DFT results

| formula | space group | system | functional | remark | result |
|---|---|---|---|---|---|
| ordered Ta0.75Nb0.25C | Cmmm | - | WC | - | density of states within about 0.2 eV of the Fermi level 0.333 states/eV per atom |
| La2Au2MgSn | P3m1 | - | SCAN | - | density of states within about 0.2 eV of the Fermi level 0.744 states/eV per atom |
| CoNiCu | Imm2 | biaxial ε∥ = -1.5%, (100) plane | PBE | - | density of states within about 0.2 eV of the Fermi level 1.138 states/eV per atom; mean Fermi velocity 2.398 10⁵ m/s; spin polarisation near the Fermi level -73.09 %; largest spin moment on one atom 1.651 μB |
| ordered PtS0.5Se1.5 | P3m1 | uniaxial strain ∥ [11-20]: -1.2% | PBE+D3(BJ) | doubtful | density of states within about 0.2 eV of the Fermi level 0.201 states/eV per atom |
| ordered Sn0.5Ge2.5V2 | I-4 | - | AM05 | - | density of states within about 0.2 eV of the Fermi level 0.917 states/eV per atom |
| hexagonal Ni2In | P63/mmc | - | PBEsol | doubtful | density of states within about 0.2 eV of the Fermi level 0.616 states/eV per atom |
| TiCr3Al2C2 | P3m1 | +3.38% shear deformation between [1-100] and [11-20] | PBEsol | - | density of states within about 0.2 eV of the Fermi level 0.607 states/eV per atom; energy relative to the unstrained cell 5.668 meV/atom; shear stress 4.677 GPa |
| TiPtCo2Si4 | Pm | at a pressure of 10 GPa | revPBE | - | density of states within about 0.2 eV of the Fermi level 0.505 states/eV per atom |
| δ2-molybdenum mononitride | - | - | PBEsol | - | density of states within about 0.2 eV of the Fermi level 0.467 states/eV per atom; mean Fermi velocity 7.085 10⁵ m/s |
| HfTaNiSi2 | I-4m2 | - | r2SCAN | - | density of states within about 0.2 eV of the Fermi level 0.793 states/eV per atom |
| β-brass (CuZn) | Pm-3m | - | SCAN | - | density of states within about 0.2 eV of the Fermi level 0.234 states/eV per atom; mean Fermi velocity 14.01 10⁵ m/s |
| NbSSe | - | nanosheet, biaxial in-plane strain ε = -3% | LDA | - | density of states within about 0.2 eV of the Fermi level 0.879 states/eV per atom; energy relative to the unstrained cell 27.37 meV/atom; mean in-plane stress, positive in tension -4.640 N/m |
| IrCu | P-6m2 | - | LDA | - | density of states within about 0.2 eV of the Fermi level 1.144 states/eV per atom; mean Fermi velocity 3.069 10⁵ m/s |
| ScVH2 | Pmmm | - | r2SCAN | - | density of states within about 0.2 eV of the Fermi level 0.512 states/eV per atom |
| NdFeCuSi3 | P-6m2 | fixed NdFeAuSi3 cell | PBE | doubtful: the average over energy may be far from the value at the Fermi level itself, and can even change the other way | density of states within about 0.2 eV of the Fermi level 1.333 states/eV per atom |
| Sr2HfRuO6 | I4/m | - | RPBE | - | density of states within about 0.2 eV of the Fermi level 0.291 states/eV per atom; spin polarisation near the Fermi level -99.44 %; largest spin moment on one atom 1.375 μB |